crystal; symmetry; system; theory; remark; result
MoWCoAl6; P2; -; PET-OMat-S (machine-learned potential); without LO-TO splitting; highest optical phonon frequency at Γ 417 1/cm
Ag2CuSn; P3m1; -; r2SCAN; -; enthalpy of formation 0.21 eV/atom
monoclinic GaCrAg₂O₄; C2/m, #12; -; vdW-DF2; -; average electron effective mass 0.62 m0
triclinic C₁₀H₈N₂S; P-1, #2; at 3 GPa; TM; -; average electron effective mass 2.40 m0
RbY2TlSe4; P-6m2; -; r2SCAN; -; average electron effective mass 0.72 m0
tetragonal Ni₂PdFe₂Mn; P4mm, #99; -; MACE-MPA-0 (machine-learned potential); -; "single-crystal elastic constant C44 103.5 GPa; ν (Hill average) 0.310; polycrystalline longitudinal sound velocity 5.059 km s⁻¹; shear sound speed (polycrystalline) 2.657 km s⁻¹; Debye temperature ΘD from the average sound velocity 379.1 K"
cubic RhV₄Nb; F-43m, #216; uniaxial strain ε = +1.5% along [001]; r2SCAN; -; "mass density 7.741 g/cm3; mean NN distance 2.597 Å; minimum first-shell distance around Rh 2.888 Å; maximum first-shell Rh–neighbour separation r_max 3.031 Å; mean lateral strain ε_lat -0.526 %"
tetragonal Au₂SrBaS₂Br₂; P4mm, #99; -; SCAN; doubtful: it includes the strain energy of another functional's geometry; enthalpy of formation -1.34 eV/atom
monoclinic Ga₃ZnMg₂Sr₂Si₄; Cm, #8; -; PBEsol; without LO-TO splitting; highest optical phonon frequency at Γ 284 1/cm
Co3Sb; Pm-3m; -; HSE06; doubtful; computed direct band gap 1.284 eV
Na4Si3Ge; Pmm2; -0.5% biaxial strain in the (010) plane; r2SCAN; -; "maximum first-shell Na–neighbour separation r_max 3.803 Å; strain perpendicular to the (010) plane 0.330 %"
tetragonal Al₄CuIr₅; P4/mmm, #123; -1% (001) biaxial strain; r2SCAN; -; "lattice parameter a 2.957 Å; c-axis length 15.07 Å; mass density 14.28 g/cm3; mean NN distance 2.548 Å; minimum first-shell distance around Cu 2.600 Å; maximum first-shell Cu–neighbour separation r_max 2.957 Å"
trigonal Co₂LaMgSb₂; P-3m1, #164; -; r2SCAN; -; volume 19.9 A^3/atom
cubic Rh₃Ti₅; Im-3m, #229; -; HSE12s; without LO-TO splitting; highest optical phonon frequency at Γ 287 1/cm
rhombohedral OsCsF₆; R-3m, #166; -; HSE06; -; largest on-site spin moment 2.353 Bohr magnetons
triclinic C₅H₄N₂O₃S₂; P-1, #2; -2.4% (001) biaxial strain; rVV10; -; computed direct band gap 2.163 eV